LAK + Boltzmann transport with a constant mean free path predicts that NiAs-type ILa (geometry optimized at the r²SCAN level) (remark: the same calculation in r2SCAN missed its lab check; the structure isn't fully relaxed; without dispersion, so weakly bound layers or chains may lie too far apart; so anisotropic that a polycrystal's value can lie far from the mean) has an ordinary Hall coefficient R0 at 295 K in a weak field parallel to a (negative for electron-like carriers) of -7.14 ×10⁻¹⁰ m³/C, an initial slope dρ_H/dB of the ordinary Hall resistivity at 295 K for B ∥ c (negative if electron-like) of -8.18 ×10⁻¹⁰ m³/C and an orientationally averaged weak-field ordinary Hall coefficient at 295 K of -7.49 ×10⁻¹⁰ m³/C.
HSE06 + Boltzmann transport with a constant mean free path predicts that Al6Ru (space group Cmcm) (structure optimized with r2SCAN, axes chosen so that c > a > b) (remark: the same calculation in r2SCAN missed its lab check; a component's sign depends on the scattering that is assumed; so anisotropic that a polycrystal's value can lie far from the mean) has an ordinary Hall coefficient R0 at 295 K in a weak field parallel to a (negative for electron-like carriers) of -1.23 ×10⁻¹⁰ m³/C, an ordinary Hall coefficient R0 at 295 K in a weak field parallel to b (negative for electron-like carriers) of -3.78 ×10⁻¹⁰ m³/C, an initial slope dρ_H/dB of the ordinary Hall resistivity at 295 K for B ∥ c (negative if electron-like) of 12.3 ×10⁻¹⁰ m³/C and an orientationally averaged weak-field ordinary Hall coefficient at 295 K of 2.42 ×10⁻¹⁰ m³/C.
r2SCAN with spin–orbit coupling + Boltzmann transport with a constant mean free path predicts that SrRh2P2 (space group I4/mmm) (r2SCAN structure) (remark: the same calculation in r2SCAN missed its lab check; the mean Hall coefficient's sign depends on the scattering that is assumed) has an ordinary Hall coefficient R0 at 295 K in a weak field parallel to a (negative for electron-like carriers) of -0.397 ×10⁻¹⁰ m³/C, an initial slope dρ_H/dB of the ordinary Hall resistivity at 295 K for B ∥ c (negative if electron-like) of -1.49 ×10⁻¹⁰ m³/C and an orientationally averaged weak-field ordinary Hall coefficient at 295 K of -0.761 ×10⁻¹⁰ m³/C.
LAK + Boltzmann transport with a constant mean free path gives rock-salt LaSe (space group Fm-3m) (r2SCAN structure) (remark: the same calculation in r2SCAN missed its lab check; without dispersion, so weakly bound layers or chains may lie too far apart) a weak-field ordinary Hall coefficient at 295 K of -2.77 ×10⁻¹⁰ m³/C.
HSE06 + Boltzmann transport with a constant mean free path predicts that FeB-type SiTi (r2SCAN-optimized geometry with lattice parameters b < c < a) (remark: the same calculation in r2SCAN missed its lab check; a component's sign depends on the scattering that is assumed) has an ordinary Hall coefficient R0 at 295 K in a weak field parallel to a (negative for electron-like carriers) of -8.59 ×10⁻¹⁰ m³/C, an ordinary Hall coefficient R0 at 295 K in a weak field parallel to b (negative for electron-like carriers) of -27.0 ×10⁻¹⁰ m³/C, an initial slope dρ_H/dB of the ordinary Hall resistivity at 295 K for B ∥ c (negative if electron-like) of -1.54 ×10⁻¹⁰ m³/C and an orientationally averaged weak-field ordinary Hall coefficient at 295 K of -12.4 ×10⁻¹⁰ m³/C.
LAK + Boltzmann transport with a constant mean free path gives Ge2Sc (space group Cmcm) (structure optimized with r2SCAN, axes chosen so that b > a > c) (remark: the same calculation in r2SCAN missed its lab check; a component's sign depends on the scattering that is assumed; so anisotropic that a polycrystal's value can lie far from the mean) an ordinary Hall coefficient R0 at 295 K in a weak field parallel to a (negative for electron-like carriers) of 1.41 ×10⁻¹⁰ m³/C, an ordinary Hall coefficient R0 at 295 K in a weak field parallel to b (negative for electron-like carriers) of 0.963 ×10⁻¹⁰ m³/C, an initial slope dρ_H/dB of the ordinary Hall resistivity at 295 K for B ∥ c (negative if electron-like) of 3.98 ×10⁻¹⁰ m³/C and an orientationally averaged weak-field ordinary Hall coefficient at 295 K of 2.12 ×10⁻¹⁰ m³/C.
HSE06 + Boltzmann transport with a constant relaxation time gives GeSbZr (space group P4/nmm) (geometry optimized at the r²SCAN level) (remark: the same calculation in r2SCAN missed its lab check on Hall coefficients for a constant mean free path; a component's sign depends on the scattering that is assumed; so anisotropic that a polycrystal's value can lie far from the mean) an ordinary Hall coefficient R0 at 295 K in a weak field parallel to a (negative for electron-like carriers) of -1.40 ×10⁻¹⁰ m³/C, an initial slope dρ_H/dB of the ordinary Hall resistivity at 295 K for B ∥ c (negative if electron-like) of 2.59 ×10⁻¹⁰ m³/C and an orientationally averaged weak-field ordinary Hall coefficient at 295 K of -0.071 ×10⁻¹⁰ m³/C.
r2SCAN with spin–orbit coupling + Boltzmann transport with a constant mean free path predicts that Bi2Pd5 (space group C2/m) (r2SCAN-optimized geometry with lattice parameters b < c < a) (remark: the same calculation in r2SCAN missed its lab check) has an orientationally averaged weak-field ordinary Hall coefficient at 295 K of 1.40 ×10⁻¹⁰ m³/C.
r2SCAN + Boltzmann transport with a constant mean free path predicts that PdTa (space group P4/nmm) (geometry optimized at the r²SCAN level) (remark: this method missed its lab check; a component's sign depends on the scattering that is assumed; so anisotropic that a polycrystal's value can lie far from the mean) has an ordinary Hall coefficient R0 at 295 K in a weak field parallel to a (negative for electron-like carriers) of 0.443 ×10⁻¹⁰ m³/C, an initial slope dρ_H/dB of the ordinary Hall resistivity at 295 K for B ∥ c (negative if electron-like) of -0.549 ×10⁻¹⁰ m³/C and an orientationally averaged weak-field ordinary Hall coefficient at 295 K of 0.113 ×10⁻¹⁰ m³/C.
LAK + Boltzmann transport with a constant mean free path predicts that CaPd5 (space group P6/mmm) (geometry optimized at the r²SCAN level) (remark: the same calculation in r2SCAN missed its lab check; the mean Hall coefficient's sign depends on the scattering that is assumed) has an ordinary Hall coefficient R0 at 295 K in a weak field parallel to a (negative for electron-like carriers) of -0.047 ×10⁻¹⁰ m³/C, an initial slope dρ_H/dB of the ordinary Hall resistivity at 295 K for B ∥ c (negative if electron-like) of 1.44 ×10⁻¹⁰ m³/C and an orientationally averaged weak-field ordinary Hall coefficient at 295 K of 0.449 ×10⁻¹⁰ m³/C.
PBEsol + Boltzmann transport with a constant relaxation time gives E-phase NiSiTi (structure optimized with r2SCAN, axes chosen so that c > a > b) (remark: the same calculation in r2SCAN missed its lab check on Hall coefficients for a constant mean free path) an ordinary Hall coefficient R0 at 295 K in a weak field parallel to a (negative for electron-like carriers) of -125 ×10⁻¹⁰ m³/C, an ordinary Hall coefficient R0 at 295 K in a weak field parallel to b (negative for electron-like carriers) of 36.4 ×10⁻¹⁰ m³/C, an initial slope dρ_H/dB of the ordinary Hall resistivity at 295 K for B ∥ c (negative if electron-like) of 15.2 ×10⁻¹⁰ m³/C and an orientationally averaged weak-field ordinary Hall coefficient at 295 K of -24.5 ×10⁻¹⁰ m³/C.
r2SCAN with spin–orbit coupling + Boltzmann transport with a constant mean free path gives LiSr2Ge3 (space group Fmmm) (r2SCAN structure, axes a < b < c) (remark: the same calculation in r2SCAN missed its lab check; the mean Hall coefficient's sign depends on the scattering that is assumed; so anisotropic that a polycrystal's value can lie far from the mean) an ordinary Hall coefficient R0 at 295 K in a weak field parallel to a (negative for electron-like carriers) of -19.2 ×10⁻¹⁰ m³/C, an ordinary Hall coefficient R0 at 295 K in a weak field parallel to b (negative for electron-like carriers) of -34.8 ×10⁻¹⁰ m³/C, an initial slope dρ_H/dB of the ordinary Hall resistivity at 295 K for B ∥ c (negative if electron-like) of 35.4 ×10⁻¹⁰ m³/C and an orientationally averaged weak-field ordinary Hall coefficient at 295 K of -6.20 ×10⁻¹⁰ m³/C.
LAK + Boltzmann transport with a constant mean free path predicts that Ge3Mo5 (space group I4/mcm) (geometry optimized at the r²SCAN level) (remark: the same calculation in r2SCAN missed its lab check) has an ordinary Hall coefficient R0 at 295 K in a weak field parallel to a (negative for electron-like carriers) of -5.36 ×10⁻¹⁰ m³/C, an initial slope dρ_H/dB of the ordinary Hall resistivity at 295 K for B ∥ c (negative if electron-like) of 0.638 ×10⁻¹⁰ m³/C and an orientationally averaged weak-field ordinary Hall coefficient at 295 K of -3.36 ×10⁻¹⁰ m³/C.
HSE06 + Boltzmann transport with a constant mean free path predicts that NiP2Zr2 (space group P63/mmc) (geometry optimized at the r²SCAN level) (remark: the same calculation in r2SCAN missed its lab check) has an ordinary Hall coefficient R0 at 295 K in a weak field parallel to a (negative for electron-like carriers) of -12.5 ×10⁻¹⁰ m³/C, an initial slope dρ_H/dB of the ordinary Hall resistivity at 295 K for B ∥ c (negative if electron-like) of -23.6 ×10⁻¹⁰ m³/C and an orientationally averaged weak-field ordinary Hall coefficient at 295 K of -16.2 ×10⁻¹⁰ m³/C.
LAK + Boltzmann transport with a constant mean free path gives Ru2Zr (space group P63/mmc) (geometry optimized at the r²SCAN level) (remark: the same calculation in r2SCAN missed its lab check; the mean Hall coefficient's sign depends on the scattering that is assumed) an ordinary Hall coefficient R0 at 295 K in a weak field parallel to a (negative for electron-like carriers) of 1.32 ×10⁻¹⁰ m³/C, an initial slope dρ_H/dB of the ordinary Hall resistivity at 295 K for B ∥ c (negative if electron-like) of -1.77 ×10⁻¹⁰ m³/C and an orientationally averaged weak-field ordinary Hall coefficient at 295 K of 0.292 ×10⁻¹⁰ m³/C.
PBEsol + Boltzmann transport with a constant mean free path predicts that SrCd2Ga2 (space group I4/mmm) (r2SCAN structure) (remark: the same calculation in r2SCAN missed its lab check) has an ordinary Hall coefficient R0 at 295 K in a weak field parallel to a (negative for electron-like carriers) of 2.17 ×10⁻¹⁰ m³/C, an initial slope dρ_H/dB of the ordinary Hall resistivity at 295 K for B ∥ c (negative if electron-like) of 0.875 ×10⁻¹⁰ m³/C and an orientationally averaged weak-field ordinary Hall coefficient at 295 K of 1.74 ×10⁻¹⁰ m³/C.
LAK + Boltzmann transport with a constant relaxation time gives BaGaGe (space group P63/mmc) (geometry optimized at the r²SCAN level) (remark: the same calculation in r2SCAN missed its lab check on Hall coefficients for a constant mean free path; a component's sign depends on the scattering that is assumed) an ordinary Hall coefficient R0 at 295 K in a weak field parallel to a (negative for electron-like carriers) of 0.000 ×10⁻¹⁰ m³/C, an initial slope dρ_H/dB of the ordinary Hall resistivity at 295 K for B ∥ c (negative if electron-like) of -4.02 ×10⁻¹⁰ m³/C and an orientationally averaged weak-field ordinary Hall coefficient at 295 K of -1.34 ×10⁻¹⁰ m³/C.
LAK + Boltzmann transport with a constant mean free path predicts that LaOsSi3 (space group I4mm) (geometry optimized at the r²SCAN level) (remark: the same calculation in r2SCAN missed its lab check) has an ordinary Hall coefficient R0 at 295 K in a weak field parallel to a (negative for electron-like carriers) of 1.56 ×10⁻¹⁰ m³/C, an initial slope dρ_H/dB of the ordinary Hall resistivity at 295 K for B ∥ c (negative if electron-like) of 1.39 ×10⁻¹⁰ m³/C and an orientationally averaged weak-field ordinary Hall coefficient at 295 K of 1.50 ×10⁻¹⁰ m³/C.
r2SCAN with spin–orbit coupling + Boltzmann transport with a constant mean free path predicts that MgSr (space group Pm-3m) (geometry optimized at the r²SCAN level) (remark: the same calculation in r2SCAN missed its lab check) has a weak-field ordinary Hall coefficient at 295 K of 1.06 ×10⁻¹⁰ m³/C.
LAK + Boltzmann transport with a constant mean free path predicts that Pd4Zr3 (space group R-3) (geometry optimized at the r²SCAN level) (remark: the same calculation in r2SCAN missed its lab check; a component's sign depends on the scattering that is assumed) has an ordinary Hall coefficient R0 at 295 K in a weak field parallel to a (negative for electron-like carriers) of 4.52 ×10⁻¹⁰ m³/C, an initial slope dρ_H/dB of the ordinary Hall resistivity at 295 K for B ∥ c (negative if electron-like) of 3.73 ×10⁻¹⁰ m³/C and an orientationally averaged weak-field ordinary Hall coefficient at 295 K of 4.26 ×10⁻¹⁰ m³/C.
r2SCAN with spin–orbit coupling + Boltzmann transport with a constant relaxation time predicts that OTi2Zr (space group Cmmm) (structure optimized with r2SCAN, axes chosen so that b > a > c) (remark: the same calculation in r2SCAN missed its lab check on Hall coefficients for a constant mean free path; the mean Hall coefficient's sign depends on the scattering that is assumed) has an ordinary Hall coefficient R0 at 295 K in a weak field parallel to a (negative for electron-like carriers) of -1.15 ×10⁻¹⁰ m³/C, an ordinary Hall coefficient R0 at 295 K in a weak field parallel to b (negative for electron-like carriers) of 4.66 ×10⁻¹⁰ m³/C, an initial slope dρ_H/dB of the ordinary Hall resistivity at 295 K for B ∥ c (negative if electron-like) of -1.88 ×10⁻¹⁰ m³/C and an orientationally averaged weak-field ordinary Hall coefficient at 295 K of 0.545 ×10⁻¹⁰ m³/C.
r2SCAN + Boltzmann transport with a constant mean free path gives CuSi2Zr (space group P4/nmm) (geometry optimized at the r²SCAN level) (remark: this method missed its lab check) an ordinary Hall coefficient R0 at 295 K in a weak field parallel to a (negative for electron-like carriers) of 6.57 ×10⁻¹⁰ m³/C, an initial slope dρ_H/dB of the ordinary Hall resistivity at 295 K for B ∥ c (negative if electron-like) of 1.60 ×10⁻¹⁰ m³/C and an orientationally averaged weak-field ordinary Hall coefficient at 295 K of 4.92 ×10⁻¹⁰ m³/C.
r2SCAN with spin–orbit coupling + Boltzmann transport with a constant mean free path predicts that Zr2Ni2Sn (space group P42/mnm) (r2SCAN structure) (remark: the same calculation in r2SCAN missed its lab check; the mean Hall coefficient's sign depends on the scattering that is assumed) has an ordinary Hall coefficient R0 at 295 K in a weak field parallel to a (negative for electron-like carriers) of -5.02 ×10⁻¹⁰ m³/C, an initial slope dρ_H/dB of the ordinary Hall resistivity at 295 K for B ∥ c (negative if electron-like) of 8.36 ×10⁻¹⁰ m³/C and an orientationally averaged weak-field ordinary Hall coefficient at 295 K of -0.563 ×10⁻¹⁰ m³/C.
HSE06 + Boltzmann transport with a constant mean free path gives BCoW (space group Pnma) (structure optimized with r2SCAN, axes chosen so that c > a > b) (remark: the same calculation in r2SCAN missed its lab check) an ordinary Hall coefficient R0 at 295 K in a weak field parallel to a (negative for electron-like carriers) of 4.48 ×10⁻¹⁰ m³/C, an ordinary Hall coefficient R0 at 295 K in a weak field parallel to b (negative for electron-like carriers) of 9.33 ×10⁻¹⁰ m³/C, an initial slope dρ_H/dB of the ordinary Hall resistivity at 295 K for B ∥ c (negative if electron-like) of -13.3 ×10⁻¹⁰ m³/C and an orientationally averaged weak-field ordinary Hall coefficient at 295 K of 0.155 ×10⁻¹⁰ m³/C.
r2SCAN with spin–orbit coupling + Boltzmann transport with a constant mean free path gives GeHfOs (space group P-62m) (geometry optimized at the r²SCAN level) (remark: the same calculation in r2SCAN missed its lab check; a component's sign depends on the scattering that is assumed; so anisotropic that a polycrystal's value can lie far from the mean) an ordinary Hall coefficient R0 at 295 K in a weak field parallel to a (negative for electron-like carriers) of -1.48 ×10⁻¹⁰ m³/C, an initial slope dρ_H/dB of the ordinary Hall resistivity at 295 K for B ∥ c (negative if electron-like) of -14.2 ×10⁻¹⁰ m³/C and an orientationally averaged weak-field ordinary Hall coefficient at 295 K of -5.73 ×10⁻¹⁰ m³/C.
LAK + Boltzmann transport with a constant relaxation time gives P7Ru12Sc2 (space group P-6) (geometry optimized at the r²SCAN level) (remark: the same calculation in r2SCAN missed its lab check on Hall coefficients for a constant mean free path; so anisotropic that a polycrystal's value can lie far from the mean) an ordinary Hall coefficient R0 at 295 K in a weak field parallel to a (negative for electron-like carriers) of 0.429 ×10⁻¹⁰ m³/C, an initial slope dρ_H/dB of the ordinary Hall resistivity at 295 K for B ∥ c (negative if electron-like) of 6.96 ×10⁻¹⁰ m³/C and an orientationally averaged weak-field ordinary Hall coefficient at 295 K of 2.60 ×10⁻¹⁰ m³/C.
HSE06 + Boltzmann transport with a constant mean free path predicts that C54-Si2Ti (r2SCAN-relaxed structure, a < b < c) (remark: the same calculation in r2SCAN missed its lab check; the mean Hall coefficient's sign depends on the scattering that is assumed) has an ordinary Hall coefficient R0 at 295 K in a weak field parallel to a (negative for electron-like carriers) of 2.14 ×10⁻¹⁰ m³/C, an ordinary Hall coefficient R0 at 295 K in a weak field parallel to b (negative for electron-like carriers) of 1.44 ×10⁻¹⁰ m³/C, an initial slope dρ_H/dB of the ordinary Hall resistivity at 295 K for B ∥ c (negative if electron-like) of 2.12 ×10⁻¹⁰ m³/C and an orientationally averaged weak-field ordinary Hall coefficient at 295 K of 1.90 ×10⁻¹⁰ m³/C.
r2SCAN + Boltzmann transport with a constant mean free path gives Ge2Pt (space group Pnnm) (structure optimized with r2SCAN, axes chosen so that b > a > c) (remark: this method missed its lab check) an ordinary Hall coefficient R0 at 295 K in a weak field parallel to a (negative for electron-like carriers) of 8.65 ×10⁻¹⁰ m³/C, an ordinary Hall coefficient R0 at 295 K in a weak field parallel to b (negative for electron-like carriers) of 3.32 ×10⁻¹⁰ m³/C, an initial slope dρ_H/dB of the ordinary Hall resistivity at 295 K for B ∥ c (negative if electron-like) of 4.95 ×10⁻¹⁰ m³/C and an orientationally averaged weak-field ordinary Hall coefficient at 295 K of 5.64 ×10⁻¹⁰ m³/C.
PBEsol + Boltzmann transport with electron-phonon scattering predicts that Sm-type Li (remark: the same calculation in r2SCAN missed its lab check on Hall coefficients for a constant mean free path) has an ordinary Hall coefficient R0 at 295 K in a weak field parallel to a (negative for electron-like carriers) of -1.29 ×10⁻¹⁰ m³/C, an initial slope dρ_H/dB of the ordinary Hall resistivity at 295 K for B ∥ c (negative if electron-like) of -1.09 ×10⁻¹⁰ m³/C, an orientationally averaged weak-field ordinary Hall coefficient at 295 K of -1.22 ×10⁻¹⁰ m³/C and a phonon-limited Hall mobility at 295 K from direction-averaged transport coefficients of 12 cm2/V·s.
HSE06 + Boltzmann transport with a constant mean free path predicts that OsSiTi (space group Ima2) (structure optimized with r2SCAN, axes chosen so that b > a > c) (remark: the same calculation in r2SCAN missed its lab check; a component's sign depends on the scattering that is assumed; so anisotropic that a polycrystal's value can lie far from the mean) has an ordinary Hall coefficient R0 at 295 K in a weak field parallel to a (negative for electron-like carriers) of -2.93 ×10⁻¹⁰ m³/C, an ordinary Hall coefficient R0 at 295 K in a weak field parallel to b (negative for electron-like carriers) of 11.1 ×10⁻¹⁰ m³/C, an initial slope dρ_H/dB of the ordinary Hall resistivity at 295 K for B ∥ c (negative if electron-like) of -11.3 ×10⁻¹⁰ m³/C and an orientationally averaged weak-field ordinary Hall coefficient at 295 K of -1.05 ×10⁻¹⁰ m³/C.
PBEsol + Boltzmann transport with a constant mean free path gives Au3Cd (space group Pm-3m) (geometry optimized at the r²SCAN level) (remark: the same calculation in r2SCAN missed its lab check) a weak-field ordinary Hall coefficient at 295 K of -0.758 ×10⁻¹⁰ m³/C.
PBEsol + Boltzmann transport with a constant relaxation time gives RhSn2 (space group I4/mcm) (geometry optimized at the r²SCAN level) (remark: the same calculation in r2SCAN missed its lab check on Hall coefficients for a constant mean free path) an ordinary Hall coefficient R0 at 295 K in a weak field parallel to a (negative for electron-like carriers) of 3.20 ×10⁻¹⁰ m³/C, an initial slope dρ_H/dB of the ordinary Hall resistivity at 295 K for B ∥ c (negative if electron-like) of -1.66 ×10⁻¹⁰ m³/C and an orientationally averaged weak-field ordinary Hall coefficient at 295 K of 1.58 ×10⁻¹⁰ m³/C.